DFT results

Pb5CdS6 in P-3m1, (10-10) surface, 3.6 Å film / LDA / electron affinity (EA) 3.94 eV
ZrAu2Al in Fm-3m, Hf substituting for Zr, 1 in 8 / HSE / density of electronic states g(E) within roughly 0.4 eV on either side of the Fermi level 0.257 states/eV per atom
Ag3 Al1 Ga2 Se6 in I-4 / r²SCAN+D3(BJ) (remark: doubtful: it includes the strain energy of another functional's geometry) / formation energy -0.58 eV/atom
ordered Mg<sub>0.5</sub>Zn<sub>0.5</sub>Sc in P4mm, neutral Zn monovacancy, 32-atom simulation cell / HSE / density of electronic states g(E) within roughly 0.4 eV on either side of the Fermi level 0.709 states/eV per atom
Al3 Pd1 Zr2(10-10) slab in P6<sub>3</sub>/mmc, slab thickness = 4.6 Å / HSEsol+SOC / vacuum work function 3.84 eV
Cl2 K1 Tl1(11-20) slab in R3m, slab thickness = 10.8 Å / GGA-PBEsol / ionization potential 5.53 eV
Ta3Nb2W5 in P2/m, neutral Nb vacancy, 40-atom cell / r²SCAN+SOC / density of electronic states g(E) within roughly 0.4 eV on either side of the Fermi level 0.763 states/eV per atom
B1 Ce1 Pt4 in P6/mmm, neutral Ce monovacancy (18-fold site), 36-atom simulation cell / GGA-PBEsol / average outward displacement of the defect's nearest neighbors -0.011 Å / maximum atomic displacement in the host lattice 0.162 Å